Computed values

Crystal  Symmetry  Case  Functional  Remark  Result
amorphous Ga2O3  -  Ga atom (neighbours O at 1.86, 1.87 and 1.87 Å; H at 1.53 Å; nearest metal Ga at 2.95 Å; 1.53 Å from the defect) at an O vacancy holding one H (charge 0; as H on metal; the missing O was bonded to 3 Ga; nearest metals Ga at 1.8 Å, Ga at 2.0 Å, Ga at 2.1 Å, Ga at 3.2 Å and Ga at 3.4 Å)  r2SCAN  not checked against measurements; a learned potential made the glass; this method's Ga and In couplings were 30 to 70% too small in two measured radicals; the isotropic part lacks core polarization; this form is never the stable one in HSE06  isotropic ⁶⁹Ga hyperfine coupling 220 MHz; principal ⁶⁹Ga hyperfine value (smallest in size) 208 MHz; principal ⁶⁹Ga hyperfine value (middle in size) 209 MHz; principal ⁶⁹Ga hyperfine value (largest in size) 244 MHz
isolated slab with 6 metal-atom layers built from bulk ferroelectric Pca21 ZrO2 in the (011) orientation  -  polar axis c, with 3 H2O taken up on each face and 1 × (H⁺ taken off on the positive face and H⁺ added on the negative face) per 38 Å² cell  LDA on r2SCAN+rVV10 geometries  not checked against measurements; sensitive to the arrangement of H  vacuum level at the polarization's positive face minus that at its negative face 0.21 eV
reaction Ir(CH2CHCH2)3(g) + 21 O3(g) → Ir(s) + 9 CO2(g) + 9/2 H2(g) + 21 O2(g) + 3 H2O(g)  -  -  r2SCAN+rVV10//rev-vdW-DF2  this method missed its lab check, putting depositions too far uphill  electronic reaction energy -80.97 eV; reaction free energy with each gas at 1 bar (200 °C) -91.57 eV; reaction free energy with each gas at 1 bar (300 °C) -93.70 eV; reaction free energy with each gas at 1 bar (400 °C) -95.80 eV
platinum interstitial in amorphous Ta4N5  -  relaxed from the largest voids, mean over sites  r2SCAN  this method missed its lab check; a learned potential made the glass; other atoms move most in some hops; some hops end in hardly any well; single hops understate the barrier to diffusion  barrier of the easiest single hop 1.72 eV; solution energy at the easiest hop's saddle (against bulk Pt) 1.81 eV
gaseous IrFCl⁻  -  triplet, anion of: chlorofluoroiridium  ωB97X-D3(BJ)  -  Ir-F distance 1.934 Å; Ir-Cl distance 2.248 Å; Cl-Ir-F angle 180 degrees
Ge,Ti-codoped polar orthorhombic Hf0.5Zr0.5O2 (Pca2₁) with 6.25% Ge and 6.25% Ti on the cation sites  -  stress-free, one quasi-random Hf14Zr14Ge2Ti2O64 cell  r2SCAN  -  mean static permittivity (at fixed strain) 32.7; static permittivity along the long axis a (at fixed strain) 21.3; static permittivity along b (at fixed strain) 35.2; static permittivity along the polar axis c (at fixed strain) 41.4
aqueous acid attack by H3O⁺ on cluster-modeled SiCN (Si(CH3)2(NH2)-NHSiH3) with hydrolytic Si-N bond rupture  -  3 further explicit waters, etchant at 1 mol/L, associative path  ωB97M-V/SMD//B3LYP-D4  this method missed its lab check; ωB97M-V's Si-N barriers are far below those from measured etch rates  Gibbs energy barrier at 25 °C (largest rise from the reactants or any minimum reached first) 47.1 kJ/mol; log10 of the Eyring rate per bond in s⁻¹ (25 °C, 1 mol/L of etchant) 4.5; log10 of the second-order Eyring rate constant per bond in L mol⁻¹ s⁻¹ (25 °C, dilute limit) 9.2
monoclinic HfO2  #14  Hg at the Hf position, net spin 1 μB at charge -1 and 0 μB at charge -2  DD-r2SCAN  such values missed their lab check  relaxation energy (charge -1, from the geometry of charge -2) 0.84 eV; Huang Rhys factor (charge -1, from the geometry of charge -2) 26; effective phonon energy (charge -1, along the -1/-2 configuration coordinate) 25 meV; relaxation energy (charge -2, from the geometry of charge -1) 0.98 eV; Huang Rhys factor (charge -2, from the geometry of charge -1) 31; effective phonon energy (charge -2, along the -1/-2 configuration coordinate) 25 meV
pair of neutral C and Tc atoms in vacuum  -  lowest electronic state found, relative to the separate atoms  scalar-relativistic CCSD(T)  not checked against measurements  interaction energy (0.45 Å apart) 731.2 eV; interaction energy (0.5 Å apart) 541.8 eV; interaction energy (0.6 Å apart) 310.1 eV; interaction energy (0.7 Å apart) 178.8 eV; interaction energy (0.8 Å apart) 101.9 eV; interaction energy (0.9 Å apart) 55.63 eV
amorphous In-Ga-Zn-O (In:Ga:Zn = 3:1:2)  -  Zn atom (bonded to 5 O; 3.02 Å from the defect) at interstitial H (charge -1; as H on metal; nearest metals In at 1.8 Å, Zn at 1.8 Å, In at 2.8 Å, Zn at 2.8 Å and Zn at 3.0 Å)  r2SCAN  such values missed their lab check; a learned potential made the glass; usually not the lowest form at this charge; includes a lasting rearrangement of the glass  quadrupole coupling C_Q of ⁶⁷Zn 28.1 MHz; field-gradient asymmetry η 0.34
AgBiCa  #194  r2SCAN structure  LAK + Boltzmann transport with a constant relaxation time  the same calculation in r2SCAN missed its lab check on Hall coefficients for a constant mean free path; without dispersion, so weakly bound layers or chains may lie too far apart; its Fermi surface is small, so slight doping could change this greatly; the mean Hall coefficient's sign depends on the scattering that is assumed; so anisotropic that a polycrystal's value can lie far from the mean  ordinary weak-field Hall coefficient at 295 K (negative if electron-like) (field along a) 670 ×10⁻¹⁰ m³/C; ordinary weak-field Hall coefficient at 295 K (negative if electron-like) (field along c) 876 ×10⁻¹⁰ m³/C; ordinary weak-field Hall coefficient at 295 K (negative if electron-like) (averaged over directions) 738 ×10⁻¹⁰ m³/C
half-Heusler NiSbZn  -  -  RPBE  not checked against measurements  Fermi surface area summed over both spins 29.3 Å⁻²; mean Fermi velocity 8.32 ×10⁵ m/s; density of states at the Fermi level 0.422 states/(eV atom)
reaction Ta(CH3)3Cl2(g) + 3/2 Si2H6(g) → TaSi2(s) + SiCl2(g) + 3 H2(g) + 3 CH4(g)  -  -  CCSD(T) with measured sublimation enthalpies and rev-vdW-DF2's formation energy of the solid  -  reaction enthalpy at 298 K -3.23 eV
reaction Ti(CH3CH(CH3)O)3N* → Ti(CH3CH(CH3)O)3* + N* on N/Ti-terminated TiN(100)  -  -  harmonic transition-state theory on rev-vdW-DF2  this method missed its lab check on barriers; the saddle has no imaginary mode on a rigid slab; a lower minimum than the products' lies just after the saddle  log10 of the backward rate constant in s⁻¹ (300 °C, per site at unit coverages) 11.8
amorphous In-Ga-Zn-O (In:Ga:Zn = 5:1:6)  -  O atom (bonded to 3 In; 3.49 Å from the defect) at an O vacancy holding two H (charge +2; as one H on metal and a hydroxyl; the missing O was bonded to 3 In; nearest metals In at 2.0 Å, In at 2.3 Å, In at 2.6 Å, In at 2.9 Å and In at 3.3 Å)  r2SCAN  such values missed their lab check; a learned potential made the glass  quadrupole coupling C_Q of ¹⁷O 3.65 MHz; field-gradient asymmetry η 0.89
the aqueous cleavage of the Si-N bond of Si(NH2)F2-N(SiH3)2 (a cluster model of silicon nitride) by HF  -  3 further explicit waters, etchant at 1 mol/L, an alternative to the lowest path found, associative path  LC-ωPBE-D3(BJ)/SMD//B3LYP-D4  this method missed its lab check; ωB97M-V's Si-N barriers are far below those from measured etch rates  Gibbs energy barrier at 25 °C (largest rise from the reactants or any minimum reached first) 39.4 kJ/mol